Simulation summary

monoclinic SrAs$_2$F$_8$ (C2/m) by TM → calculated VBM–CBM gap 5.14 eV